Simulation summary

When YMnCo intermetallic in No. 74 is calculated with PBEsol, the volume is 15.2 Å³ per atom.
When CdHgZn2Se4 (cadmium mercury zinc selenide) in No. 156 (superlattice, 1/1 stacking) is calculated with PET-OMat-S (machine-learned potential), the volume is 26.9 Å³ per atom.
When MnWSi2 in Amm2 is calculated with PBEsol, the volume is 13.0 Å³ per atom.
When KTlPb2I6 (potassium thallium lead iodide) in No. 38 (superlattice, 1/1 stacking) is calculated with r2SCAN, the volume is 42.6 Å³ per atom.